Simulation summary

H in fcc Ir (at the Σ3 (111)[11̄0] coherent twin STGB) (at interstitial sites, 1.3 atoms nm⁻² of solute) was studied in PBEsol + SOC + Landauer transport (remark: the same calculation in r2SCAN missed its lab check on pure metals' clean boundaries; the solute hardly binds there; the solute's site lies off the boundary plane; may not be converged), where its segregation-induced change in GB specific resistance equals 0.005 fΩ m², its specific resistance (resistance × area) equals 0.142 fΩ m², its 1 − T̄ (T̄ = mean electron transmission probability) equals 20.5 % and its Landauer conductance per unit cross-sectional area equals 1.442 ×10¹⁵ S/m².

the carbon-containing [11̄0] symmetric tilt boundary Σ11(332) in bcc tungsten (at interstitial sites, 4.25 atoms nm⁻² of solute) was studied in PBEsol + SOC + Landauer transport (remark: the same calculation in r2SCAN missed its lab check on pure metals' clean boundaries; the functionals differ widely on the added resistance; may not be converged), where its segregation-induced change in GB specific resistance equals -0.25 fΩ m², its specific resistance (resistance × area) equals 1.71 fΩ m², its 1 − T̄ (T̄ = mean electron transmission probability) equals 57.4 % and its Landauer conductance per unit cross-sectional area equals 0.3351 ×10¹⁵ S/m².